Simulation summary

At the hybrid DFT (HSE06) level, monoclinic AgK₂RbF₆ (space group P2₁/c, No. 14) shows a calculated min. direct gap of 4.02 eV.
At the r2SCAN+U level, triclinic Li₄Ni₂H₃P₄O₁₆ (space group P1, No. 1) shows a calculated min. direct gap of 0.33 eV.